Simulation summary

compound  symmetry  case  theory  remark  quadrupole coupling eQVzz/h of ⁹¹Zr [MHz]
monoclinic zirconia  P2_1/c, monoclinic  nearest-neighbor Ga_Zr–V_O pair, charge 0, spin 1/2, on the O site with 3 Zr at a mean 2.09 Å, about C1 symmetry, nucleus: Zr with 6 O at 2.04 to 2.26 Å, with the most spin  PBEsol on HSE06 geometries  not checked against measurements; this charge is never the stable one  -57.1